Simulation summary

compound & symmetry & functional & volume [Å³/atom] \\
\hline
CoSnSb & F-43m & r2SCAN meta-GGA & 19.7 \\